## tetragonal Bi$_{3}$CuHf$_{2}$ (space group P$\bar{4}$m2)
DFT-r2SCAN results
ΔE$_{f}$: -0.08 eV/atom